Calculated properties

MgVSi2O6 (C2/c) by r²SCAN+U => volumetric mass density 3.65 g/cm^3